Simulation summary

Within r2SCAN meta-GGA, CdO₂₄P₆Zr₄ (space group R3̄, rhombohedral) is found to have a rms displacement at 298 K (Cd, c) of 0.071 Å, a rms displacement at 298 K (Cd, perpendicular to c) of 0.131 Å, a rms displacement at 298 K (Zr, c) of 0.068 Å, a rms displacement at 298 K (Zr, perpendicular to c) of 0.070 Å, a rms displacement at 298 K (P, c) of 0.082 Å and a rms displacement at 298 K (P, perpendicular to c) of 0.071 Å. Cu₃Se₂Te₂V (space group Cmm2, orthorhombic) was studied in r2SCAN meta-GGA, where its elastic constant (C11) equals 78.2 GPa, its elastic constant (C12) equals 22.2 GPa, its elastic constant (C13) equals 21.3 GPa, its elastic constant (C22) equals 63.4 GPa, its elastic constant (C23) equals 20.1 GPa and its elastic constant (C33) equals 67.4 GPa. strontium hydrogen selenite (Sr(HSeO₃)₂) (space group P1̄, triclinic) was studied in r2SCAN and r2SCAN+rVV10, where its highest polar longitudinal frequency equals 3318 cm-1. BaO₈P₂Sr₂ (space group R3̄m, rhombohedral) (at 300 kelvin) was studied in r2SCAN meta-GGA, where its lattice thermal conductivity (a) equals 1.8 W/(m K), its lattice thermal conductivity (b) equals 1.8 W/(m K) and its lattice thermal conductivity (c) equals 1.9 W/(m K). Np₂O₇Sr₂ (space group P2₁/m, monoclinic) was studied in r2SCAN meta-GGA, where its mean phonon frequency (Sr) equals 139 cm-1, its mean phonon frequency (Np) equals 147 cm-1 and its mean phonon frequency (O) equals 369 cm-1. Within HSE06+SOC, free carriers (electrons) in diselenium pentoxide (Se₂O₅) (space group P2₁/c, monoclinic) is found to have a highest power factor over relaxation time (300 K) of 24 ×10¹⁰ W/(m K² s), a highest power factor over relaxation time (600 K) of 49 ×10¹⁰ W/(m K² s) and a highest power factor over relaxation time (900 K) of 70 ×10¹⁰ W/(m K² s). Within r2SCAN+U, melilite-type Ba₂FeGe₂O₇ (at 300 kelvin) is found to have a lattice thermal conductivity (a) of 1.5 W/(m K), a lattice thermal conductivity (b) of 1.5 W/(m K) and a lattice thermal conductivity (c) of 1.1 W/(m K). Within r2SCAN meta-GGA, Bi₂ILaO₄ (space group P4/mmm, tetragonal) (at 300 kelvin) is found to have a lattice thermal conductivity (a) of 6.7 W/(m K), a lattice thermal conductivity (b) of 6.7 W/(m K) and a lattice thermal conductivity (c) of 1.2 W/(m K). Ba7Hf(BO3)6 (space group R-3) was studied in r2SCAN meta-GGA, where its highest polar longitudinal frequency equals 1349 cm-1. Ba₂Ca₂P₂S (space group I4/mmm, tetragonal) was studied in r2SCAN+SOC (remark: The undoped crystal's own electrons and holes change the coefficient by 10 μV/K or more up to 10¹⁹ per cm³ at 900 K, and the second set's often at heavier doping and lower temperature too. Those values hang on the gap, and on giving electrons and holes the same relaxation time. r2SCAN usually makes a gap too narrow. HSE06 gives these bands a gap of 1.13 eV), where its undoped conductivity over relaxation time (600 K) equals 0.0034 ×10¹⁸ per Ω m s and its undoped conductivity over relaxation time (900 K) equals 0.074 ×10¹⁸ per Ω m s. Within r2SCAN meta-GGA, Gd₂O₁₁Ti₄ (space group C2/c, monoclinic) is found to have a vibrational free energy (50 K) of 69 meV/atom, a vibrational free energy (100 K) of 68 meV/atom, a vibrational free energy (200 K) of 59 meV/atom, a vibrational free energy (298 K) of 44 meV/atom, a vibrational free energy (600 K) of -39 meV/atom and a vibrational free energy (1000 K) of -204 meV/atom. Within r2SCAN+SOC, MgIn2Te4 (space group I-4) is found to have a undoped Seebeck coefficient (a, 900 K) of -318 μV/K and a undoped Seebeck coefficient (c, 900 K) of 132 μV/K. Within r2SCAN meta-GGA, α-triphosphorus pentanitride (space group C2/c, monoclinic) is found to have a mean phonon frequency (P) of 593 cm-1 and a mean phonon frequency (N) of 669 cm-1. BaCu₂GeSe₄ (space group P3₁21, trigonal) was studied in r2SCAN and r2SCAN+rVV10, where its static permittivity equals 11.8. BiGaO₃ (space group Cm, monoclinic) was studied in r2SCAN meta-GGA, where its strongest infrared line equals 258 cm-1, its strongest infrared line's intensity equals 1024 km/mol, its total infrared intensity equals 4350 km/mol and its highest polar longitudinal frequency equals 698 cm-1. BaMnO₈S₂ (space group R3̄, rhombohedral) was studied in r2SCAN+U, where its energy above hull equals 9 meV/atom and its density equals 4.05 g/cm³. Within HSE06+SOC, valence-band holes in Al₂GeN₄Zn (space group I4̄2m, tetragonal) is found to have a Seebeck coefficient at 300 K (doping 1e+18 per cm³) of 647 μV/K, a Seebeck coefficient at 300 K (doping 1e+19 per cm³) of 450 μV/K, a Seebeck coefficient at 300 K (doping 1e+20 per cm³) of 259 μV/K and a Seebeck coefficient at 300 K (doping 1e+21 per cm³) of 119 μV/K. Within r2SCAN meta-GGA, wurtzite boron nitride (remark: signs depend on the cell's orientation) is found to have an electrons' part of the Pockels coefficient (r33) of -0.50 pm/V, an electrons' part of the Pockels coefficient (r13) of 0.26 pm/V and an electrons' part of the Pockels coefficient (r51) of 0.25 pm/V. Valence-band holes in AgAu₃S₂ (space group R3̄m, rhombohedral) was studied in HSE06+SOC, where its highest power factor over relaxation time (with a coefficient of at least 100 microvolt per K, 300 K) equals 12 ×10¹⁰ W/(m K² s). Gd₂HfO₅ (space group Pnma, orthorhombic) (at 600 kelvin) was studied in r2SCAN meta-GGA, where its median free path (heat carriers) equals 29 nm, its median speed (heat carriers) equals 2.6 km/s and its median lifetime (heat carriers) equals 11 ps. Au₂MgO₁₆S₄ (space group Fdd2, orthorhombic) was studied in r2SCAN meta-GGA (remark: signs depend on the cell's orientation), where its piezoelectric strain coefficient (d15) equals 1.9 pC/N, its piezoelectric strain coefficient (d24) equals -3.3 pC/N, its piezoelectric strain coefficient (d31) equals -1.0 pC/N, its piezoelectric strain coefficient (d32) equals -1.8 pC/N and its piezoelectric strain coefficient (d33) equals 2.6 pC/N. Free carriers (electrons) in potassium dithiomolybdate (K₂MoO₂S₂) (space group C2/c, monoclinic) was studied in r2SCAN+SOC, where its highest power factor over relaxation time (300 K) equals 11 ×10¹⁰ W/(m K² s), its highest power factor over relaxation time (600 K) equals 18 ×10¹⁰ W/(m K² s) and its highest power factor over relaxation time (900 K) equals 19 ×10¹⁰ W/(m K² s). Within r2SCAN+U, AlMoO3 (space group P21/m) (at 600 K) is found to have a cubic forces at classical thermal displacements percent of harmonic of 20, a four phonon percent of heat carrying phonons scattering of 8 and a tunnelling percent of conductivity of 3. Within r2SCAN meta-GGA, MgRh₂Se₄ (space group Fd3̄m, cubic) is found to have a static permittivity of 13.4. Within r2SCAN and r2SCAN+rVV10, Ca₃MgTe₄ (space group Cmmm, orthorhombic) is found to have a static permittivity of 14.3. Within r2SCAN+U, O₃VY (space group Imma, orthorhombic) (remark: has imaginary modes; without LO-TO splitting) is found to have a top optical phonon of 706 cm-1. O₃SrTa (space group Pnma, orthorhombic) (at 300 kelvin) was studied in r2SCAN meta-GGA, where its frequency below which heat is carried (50%) equals 134 cm-1 and its frequency below which heat is carried (90%) equals 368 cm-1. Within r2SCAN+rVV10 and r2SCAN, Ca₆SSe₅ (space group C2/m, monoclinic) is found to have a strongest infrared line of 198 cm-1, a strongest infrared line's intensity of 695 km/mol, a total infrared intensity of 3902 km/mol and a highest polar longitudinal frequency of 288 cm-1. Within r2SCAN+SOC, free carriers (electrons) in hafnium selenite (Hf(SeO₃)₂) (space group P2₁/c, monoclinic) is found to have a Seebeck coefficient at 300 K (doping 1e+18 per cm³) of -549 μV/K, a Seebeck coefficient at 300 K (doping 1e+19 per cm³) of -353 μV/K, a Seebeck coefficient at 300 K (doping 1e+20 per cm³) of -176 μV/K and a Seebeck coefficient at 300 K (doping 1e+21 per cm³) of -66 μV/K. Within r2SCAN meta-GGA, Al₃Dy (space group P6₃/mmc, hexagonal) is found to have a superconducting temperature at other mu star without 4f moments (0.10) of 0.00 K and a superconducting temperature at other mu star without 4f moments (0.16) of 0.00 K. Within HSE06+SOC, free carriers (electrons) in Ga₂MgTe₄ (space group I4̄, tetragonal) is found to have a highest power factor over relaxation time (with a coefficient of at least 100 microvolt per K, 300 K) of 7.5 ×10¹⁰ W/(m K² s) and a highest power factor over relaxation time (with a coefficient of at least 100 microvolt per K, 600 K) of 36 ×10¹⁰ W/(m K² s). AgInS₄Zr (space group Imma, orthorhombic) was studied in r2SCAN meta-GGA, where its highest polar longitudinal frequency equals 349 cm-1.